First-principles data

Within DFT-PBEsol, TiRuFeAl [F4̄3m] is found to have a net magnetic moment μ of 0.2 Bohr magnetons per atom.
NiTaF₆ [Fm3̄m] (same cell size and shape as PdTaF₆) was studied in r2SCAN+rVV10, where its net magnetic moment μ equals 0.1 Bohr magnetons per atom.
LiEuBi [P6₃/mmc] was studied in LDA (VWN), where its net magnetic moment μ equals 2.3 Bohr magnetons per atom.
Within DFT-PBEsol, Hg₂MnPN₄ [Fmm2] is found to have a net magnetic moment μ of 0.0 Bohr magnetons per atom.
Mn₃GeSn₂ [P6/mmm] (FM) was studied in PBEsol+SOC, where its net magnetic moment μ equals 1.1 Bohr magnetons per atom.
Within hybrid DFT (HSE06), MnRhCl₆ [C2] (parallel spins) is found to have a net magnetic moment μ of 0.5 Bohr magnetons per atom.
Within DFT-PBEsol, Sc₂MnNi₃ [Cmmm] ([001] axis strained uniaxially by -0.8%) is found to have a net magnetic moment μ of 0.7 Bohr magnetons per atom.
Within hybrid DFT (HSE06), SrFe₂Se₄ [I4/m] (+2.4% (001) biaxial strain, out-of-plane dimension fixed) is found to have a net magnetic moment μ of 0.9 Bohr magnetons per atom.
Within DFT (LDA), ScNiCr2O6 [R3] (remark: not the ground state) is found to have a net magnetic moment μ of 0.7 Bohr magnetons per atom.
Within HISS, TaNb₂MoCo₈ [P3m1] (pressurized to 5 GPa) (remark: doubtful: the cell isn't fully relaxed) is found to have a net magnetic moment μ of 1.6 Bohr magnetons per atom.
Within BLYP, LaMn2Si2C [P4/mmm] (spins ferromagnetic) is found to have a net magnetic moment μ of 0.1 Bohr magnetons per atom.
Within v2-sregTM, Nb₃Co [P4/mmm] is found to have a net magnetic moment μ of 0.3 Bohr magnetons per atom.
Mn2P2O7 [P21/c] was studied in SCAN, where its net magnetic moment μ equals 0.9 Bohr magnetons per atom.
Within HSE12s, MnNi₂ [P2₁/m] (remark: doubtful: the cells may be in different spin or electronic states, so their differences needn't come from the stated change) is found to have a net magnetic moment μ of 0.5 Bohr magnetons per atom.
MnFe₁₄Si [Cmmm] ([100] axis strained uniaxially by +1.5%) was studied in DFT-PBEsol, where its net magnetic moment μ equals 1.8 Bohr magnetons per atom.
strontium nickel niobate [P3̄m1] was studied in optB88-vdW, where its net magnetic moment μ equals 0.1 Bohr magnetons per atom.
CoPt₂Cu₂ [P3̄m1] was studied in OFR2, where its net magnetic moment μ equals 0.4 Bohr magnetons per atom.
Within DFT (r2SCAN), FePd₂Au [P4/mmm] (++− spin pattern) is found to have a net magnetic moment μ of 0.3 Bohr magnetons per atom.
MoTlOCl₄ [C2] was studied in PBEsol+SOC, where its net magnetic moment μ equals 0.1 Bohr magnetons per atom.
Within DFT-PBEsol, CrPtF₆ [P1̄] (same cell size and shape as CuPtF₆) is found to have a net magnetic moment μ of 0.2 Bohr magnetons per atom.
Within DFT (r2SCAN), NiCr2TiSe6 [R3] is found to have a net magnetic moment μ of 0.4 Bohr magnetons per atom.
Within mBEEF, TiCrSb [Pnma] (remark: doubtful) is found to have a net magnetic moment μ of 0.0 Bohr magnetons per atom.
K₂Li₂MoO₄ [C2/m] was studied in N12, where its net magnetic moment μ equals 0.2 Bohr magnetons per atom.
Within TM, UCu₂P₂ [P3̄m1] (+2.25% isotropic strain within the (101̄0) plane) is found to have a net magnetic moment μ of 0.4 Bohr magnetons per atom.